Calculated properties

Compound & Space group & Case & Functional & Remark & Result \\
\hline
(100) tetragonal Sc4O5 surface & I4/m, #87 & - & r2SCAN & - & surface energy γ 1.35 J/m^2 \\
orthorhombic CuZnBeSi4BN8 & Pmn21, #31 & - & HSE06 & - & theoretical bandgap energy 4.52 eV \\
triclinic Al2Si2B2O5N2(PO4)(OH) & P1, #1 & gap: HSE06, wavelength: 589, thickness: 500 & r²SCAN with independent particles and HSE06's gap, where absorption reaches 1 per μm & by direct transitions alone, 1.15 eV above the indirect gap & photon energy at which the absorption coefficient reaches 1 μm⁻¹ 6.00 eV \\
(0001) trigonal Pd2Cu surface & P-3m1, #164 & slab: large & RPBE & - & O adsorption energy (RPBE) 1.73 eV; ΔE_OH* (RPBE) 1.13 eV; RPBE ΔΔE_ads (O − OH) 0.60 eV \\
(11-22) hexagonal La2RuAl3 surface & P63/mmc, #194 & - & r2SCAN & - & work function φ 3.15 eV \\
(100) tetragonal RbMgAs surface & P4/nmm, #129 & atoms: as cut & r²SCAN+rVV10 & - & semilocal ionization energy 3.95 eV; χ (semilocal DFT) 2.30 eV \\
skutterudite Co2Ge3S3 & - & - & the study of doping limits (r²SCAN, against HSE06's band edges) & - & p-type Fermi level limit above Ev -0.98 eV; n-type pinning energy below the CBM 0.19 eV \\
(100) cubic LiNO3 surface & P4332, #212 & - & r²SCAN+rVV10 & - & surface energy γ 0.24 J/m^2 \\
(100) tetragonal MgMo2Si2 surface & P4/mbm, #127 & - & r2SCAN & - & surface energy γ 2.20 J/m^2 \\
orthorhombic RbCuO2 & Cmcm, #63 & - & r2SCAN & - & G 16 GPa; modulus of elasticity in tension 42 GPa \\
tetragonal Ba15Cu8CdW8O48 & P-4m2, #115 & - & r²SCAN+U & - & cell volume per atom 13.4 A^3/atom \\
Fe12CN2 & C2/c & interstitial H & r2SCAN & - & H binding energy (one added atom) -0.24 eV; relaxation volume of one H interstitial 0.9 Å³; ΔM_tot of the cell on adding one H atom -0.39 μ_B; decrease in total magnetic moment on adding one H atom 0.39 μ_B \\
antiperovskite Mg3AsN & Pm-3m, #221 & - & r²SCAN+rVV10 & - & G 82 GPa; modulus of elasticity in tension 192 GPa \\
monoclinic CeTh6HfO16 & Cm, #8 & no spin & r2SCAN & - & ΔEf -4.04 eV/atom \\
trigonal Bi8Se & P-3m1, #164 & - & r²SCAN+rVV10 & - & magnetic moment per atom 0.00 μB per atom \\
CsCuHgSnS4 & C2 & - & r²SCAN+rVV10 & - & magnetic moment per atom 0.00 μB per atom \\
Hf4ZnTl2C2 & R3m & - & r2SCAN & - & cell volume per atom 18.0 A^3/atom \\
AlB2-type MnB2 & - & - & r2SCAN & - & G 165 GPa; modulus of elasticity in tension 387 GPa \\
(110) cubic Li6VO5Cl surface & F-43m, #216 & - & r2SCAN & - & surface energy γ 0.61 J/m^2 \\
rhombohedral AgIn(CO3)2 & R-3, #148 & - & r²SCAN+rVV10 & - & G 28 GPa; modulus of elasticity in tension 75 GPa \\
WReSi4 & P4/mmm & - & r2SCAN & - & G 165 GPa; modulus of elasticity in tension 403 GPa \\
orthorhombic ZnAl2GeN4 & Pmn21, #31 & - & r2SCAN & - & density 4.73 g cm⁻³; energy above the lowest-energy combination of other phases -3 meV/atom; energy of cohesion 4.94 eV/atom \\
orthorhombic Y3HfN4 & Cmmm, #65 & helium interstitial (He_i) & r2SCAN & - & He binding energy (one added atom) -2.61 eV; relaxation volume of one He interstitial 4.2 Å³; ΔM_tot of the cell on adding one He atom 0.00 μ_B \\
(001) monoclinic MnPd15S16 surface & C2/m, #12 & - & r2SCAN & - & surface energy γ 1.02 J/m^2 \\